Computed values

1. Lu4S (space group R-3m), on the lattice of Sc4S: MACE-MPA-0 (machine-learned potential) (remark: without LO-TO splitting) maximum zone-center phonon frequency (no LO-TO splitting) 336 cm-1
2. PtAg3 (space group P63/mmc): PBEsol atomic volume 16.1 Å3/atom
3. Li2BaSrAs2 (space group P-3m1): PBE0 calculated min. direct gap 2.333 eV
4. BeO (space group P42/mnm), +1.5% biaxial strain in the (110) plane: optPBE-vdW energy relative to the unstrained structure 4.448 meV per atom, average of the two in-plane principal stresses (tension taken as positive) 6.683 GPa
5. ZnSO4 (space group I-4): HSE06 calculated electronic band gap 6.63 eV
6. ordered In0.2Al0.8N (space group R-3m): PBEsol arithmetic mean of the Voigt and Reuss shear moduli 179.0 GPa, Young's modulus E in the Hill approximation 430.9 GPa, elastic stiffness coefficient c11 516.7 GPa, elastic stiffness coefficient c12 127.8 GPa, elastic stiffness coefficient c13 76.65 GPa
7. α-ThSi2-type LaGe2 (space group I41/amd): PBEsol (remark: without LO-TO splitting) maximum zone-center phonon frequency (no LO-TO splitting) 219 cm-1
8. TaRhPb (space group F-43m): MS-PBEl ΔEf -0.14 eV atom⁻¹
9. FeBi2 (space group Pnnm): MACE-MPA-0 (machine-learned potential) (remark: doubtful: it relaxed to a cell whose proportions differ from the given one's by over 8%) arithmetic mean of the Voigt and Reuss shear moduli 29.50 GPa, Young's modulus E in the Hill approximation 74.74 GPa, Hill-averaged Poisson ratio 0.267, longitudinal sound velocity vl (polycrystalline) 2.940 km s⁻¹, isotropic aggregate VS 1.658 km s⁻¹, elastic-constant Debye temperature TD 189.2 K
10. Ti2Pt (space group I4/mmm): rev-vdW-DF2 elastic-constant Debye temperature TD 357.2 K
11. Mg2S3O (space group P2_1): r2SCAN+D3(BJ)-ATM conduction-band effective mass 1.18 m₀
12. La2PtZn (space group Amm2): HSE06 isotropic aggregate VS 1.274 km s⁻¹, elastic-constant Debye temperature TD 142.9 K
13. AgGaSe2 (space group R-3m): WC density of states N(E) averaged over approximately EF ± 0.2 eV 0.078 states/eV per atom
14. BaLaNb2O6 (space group P4/mmm): PBEsol K0 192 GPa
15. Li3AgCl4 (space group R3m), (0001)-plane biaxial strain: +2%, cell clamped out of plane: HSE06 calculated min. direct gap 4.197 eV
16. ordered Sc0.2Al0.8N (space group I-4m2): MS-PBEl atomic volume 11.4 Å3/atom
17. LaNiCuZn (space group R3m): r2SCAN ΔEf -0.29 eV atom⁻¹
18. CaHe2ZrF6 (space group Fm-3m): PBEsol Hill-averaged Poisson ratio 0.320, longitudinal sound velocity vl (polycrystalline) 5.808 km s⁻¹, isotropic aggregate VS 2.988 km s⁻¹, elastic-constant Debye temperature TD 399.8 K
19. Ta3NbC2Se4 (space group Cm): HSE06+D3(BJ) density of states N(E) averaged over approximately EF ± 0.4 eV 0.164 states/eV per atom, mixing enthalpy with respect to R-3m Nb2CSe2 and R-3m Ta2CSe2 -2.718 meV per atom
20. NaSr2AcTeSe3 (space group Pm): MACE-MPA-0 (machine-learned potential) K0 36 GPa
21. FeSnF6 (space group R-3): MS0 calculated electronic band gap 0.00 eV
22. CrB-type YGe, (001) plane strained biaxially by +1.6%: vdW-DF3-opt1 lowest zone-center optical phonon frequency (negative if imaginary) 101.5 cm-1
23. PbSn4SeTe4 (space group I4mm): r2SCAN (remark: without LO-TO splitting) maximum zone-center phonon frequency (no LO-TO splitting) 148 cm-1
24. Mo4Ir3Pt (space group Cmm2): HSE06 calculated electronic band gap 0.00 eV
25. SrS2 (space group I4/mcm): rMS-RPBEl atomic volume 25.1 Å3/atom
26. ZnHgS2 (space group Pmn21), -1.5% biaxial strain in the (001) plane: r2SCAN energy relative to the unstrained structure 2.198 meV per atom, average of the two in-plane principal stresses (tension taken as positive) -0.689 GPa
27. HfSnS3Se (space group Cm): HISS calculated min. direct gap 2.328 eV
28. BaGa2S2Te2 (space group Cccm): PBEsol directionally averaged hole effective mass (harmonic mean) 0.594 m₀, arithmetic mean of the Voigt and Reuss shear moduli 15.81 GPa, Young's modulus E in the Hill approximation 40.12 GPa, highest Γ-point phonon frequency of the simulation cell 345.3 cm-1, Hill-averaged Poisson ratio 0.269, longitudinal sound velocity vl (polycrystalline) 3.269 km s⁻¹
29. monoclinic CoAs2, +1% uniaxial deformation along [010], cell otherwise fixed: HSE06 calculated electronic band gap 0.27 eV [experiment: unstrained CoAs2 (P21/c): band gap 0.35 eV (thermal gap, approximate)]
30. TiO3 (space group R-3c), same cell size and shape as IrO3: r2SCAN ⟨dNN⟩ 1.913 angstrom, average nearest-neighbor distance at the 6-coordinate Ti site 1.913 angstrom
31. TaVWRu (space group P4mm), -4.5% strain applied along the [110] axis: r2SCAN+D3(BJ) density of states N(E) averaged over approximately EF ± 0.2 eV 0.422 states/eV per atom, average Fermi velocity 3.715 10⁵ m/s, energy relative to the unstrained structure 27.47 meV per atom, uniaxial stress (+ tensile, − compressive) -12.84 GPa
32. BaCa3CdTe5 (space group Cm): r2SCAN isotropic aggregate VS 1.700 km s⁻¹, elastic-constant Debye temperature TD 174.7 K